At the GGA-PBEsol level, trigonal SrBi₂O₆ (strontium bismuth oxide) (P3̄1m) shows a computed E_gap (HOMO-LUMO) of 1.331 eV.
According to r²SCAN, a (100)-oriented orthorhombic intermetallic WPt₅ surface (Cmmm) (3.9 Å film) has a work function φ of 5.4 eV.
At the optPBE-vdW level, a (010)-oriented monoclinic intermetallic NbRh surface (P2₁/m) (6.8 Å film) shows an average DOS within approximately ±0.2 eV of the Fermi level of 1.300 states/eV per atom.
At the LDA level, a (112̄0)-oriented rhombohedral AsB₄PSb₂ surface (R3m) (8.7 Å film) shows a computed band-gap energy of 0.3 eV.
According to GGA-PBEsol, tetragonal intermetallic Ni₉In₂Sn (P4/mmm) has a spin polarization near the Fermi level of -19.49 % and a maximum local spin moment of 0.222 μ_B.
At the GGA-PBEsol level, trigonal intermetallic Zr₂Pd₃NiAl₂ (P3m1) shows an average DOS within approximately ±0.4 eV of the Fermi level of 0.588 states/eV per atom.
At the rVV10 level, Hf13Re2Te10 (I4) (far pair) (remark: doubtful) shows a pairwise interaction energy ΔE_int (positive = repulsive) of 1.139 eV.
According to MACE-MPA-0 (machine-learned potential), a neutral Y-on-Fe antisite in tetragonal YFeB (yttrium iron boride) (P4/nmm) (24-atom cell, from the pure elements) has an E_f of 3.3 eV.
At the GGA-PBEsol level, the (100) surface of Fr5AuBr4 (I4/mmm) (10.3 Å film) shows a surface formation energy of 0.2 J/m2.
At the r²SCAN level, the (010) surface of In3Al2P4As (Imm2) (8.1 Å film) shows an E_vac − E_CBM of 4.0 eV.
At the r²SCAN level, Rb at the Cs position in tetragonal Cl₂Cs₂F₄Pt (I4/mmm) (1 in 8) shows a computed widest band gap in the vicinity of the Fermi level of 2.274 eV and a computed E_gap (HOMO-LUMO) of 2.274 eV.
According to r²SCAN, the (112̄0) facet of rhombohedral Ba₂AuN (barium gold nitride) (R3̄m) (14.0 Å film) has a surface formation energy of 0.5 J/m2.
At the optB86b-vdW level, V7Zn (R-3m) shows an average DOS within approximately ±0.4 eV of the Fermi level of 1.222 states/eV per atom.
According to HSE, tetragonal ordered Cs₀.₂₅Rb₀.₇₅BaAs₀.₅Sb₀.₅ (I4mm) has a mixing enthalpy with respect to P4mm Cs₂Ba₂AsSb and P4mm Rb₂Ba₂AsSb of 1.000 meV/atom.
At the r2SCAN+D3(BJ)-ATM level, a neutral Pd-on-In antisite in tetragonal intermetallic PdCu₂In (P4/mmm) (32-atom cell, from the pure elements) (remark: doubtful) shows an E_f of 0.0 eV.
At the GGA-PBEsol level, AgIn3Sn2S8 (R3m) shows an average DOS within approximately ±0.4 eV of the Fermi level of 0.145 states/eV per atom.
At the GGA-PBEsol level, a (010)-oriented monoclinic ordered InP₀.₅Sb₀.₅ surface (P2₁/m) (11.0 Å film) shows a surface formation energy of 0.5 J/m2.
According to r²SCAN, a neutral Ga-on-Rh antisite in orthorhombic intermetallic YRhGa (Pnma) (24-atom cell) has an avg. 1NN radial relaxation around the defect (+ outward, − inward) of 0.040 angstrom and a displacement d_max of the most displaced host atom of 0.175 angstrom.
At the GGA-PBEsol level, La at the Ba position in rhombohedral intermetallic BaCu (R3̄m) (1 in 14) shows an average DOS within approximately ±0.4 eV of the Fermi level of 0.794 states/eV per atom.
At the r²SCAN level, the (001) surface of MgV5Ru6 (Immm) (6.3 Å film) shows a mean nearest-neighbor separation of 2.544 angstrom, a vertical distance between the film's topmost and bottommost nuclei of 4.286 angstrom and a shortest interatomic contact of 2.507 angstrom.
According to PBEsol+SOC, the (100) surface of CeCoGe3 (I4mm) (6.4 Å film) has a work function φ of 4.1 eV.
According to GGA-PBEsol, O substituting for N in MnN (I4/mmm) (1 in 16) has a substitution energy of -1.9 eV.
According to AM05, a neutral F-site vacancy (2-fold site) in monoclinic CCsF₃O (P2₁/c) (24-atom cell) has a computed E_gap (HOMO-LUMO) of 1.393 eV.
According to PET-OMat-S (machine-learned potential), trigonal Ti₃Pt₂NiGe₃ (titanium platinum nickel germanide) (P3m1) has an enthalpy of formation of -0.8 eV per atom.
At the revTPSS level, TaW2Mo2Si10 (I4/mmm) shows an enthalpy of formation of -0.6 eV per atom.
According to PET-MAD-S 1.6 (machine-learned potential), tetragonal ordered In₀.₄Ga₀.₆Sb (I4̄m2) has an enthalpy of formation of -0.2 eV per atom.
At the HSE level, a (0001)-oriented trigonal intermetallic Fe₂Al surface (P3̄m1) (7.6 Å film) (remark: doubtful) shows a work function φ of 3.6 eV.
At the HSE12s level, the (101̄0) facet of rhombohedral Hf₃N (hafnium nitride) (R3̄c) (8.0 Å film) shows a work function φ of 3.2 eV.
According to HSE, a neutral As-site vacancy in orthorhombic AsGa₄NP₂ (Pmm2) (32-atom cell, from the pure elements) (remark: doubtful: it includes the strain energy of another functional's geometry) has an E_f of 2.5 eV.
At the HSE level, a (100)-oriented tetragonal intermetallic SrRh₂Ga₂ surface (I4/mmm) (6.5 Å film) shows an average DOS within approximately ±0.2 eV of the Fermi level of 0.243 states/eV per atom.
At the MACE-MPA-0 (machine-learned potential) level, tetragonal ordered AlP₀.₅As₀.₅ (I4̄2d) shows an enthalpy of formation of -0.6 eV per atom.
According to GGA-PBEsol, tetragonal MoRh₆Ge (molybdenum rhodium germanide) (P4/mmm) has a mean atomic volume of 14 A^3/atom.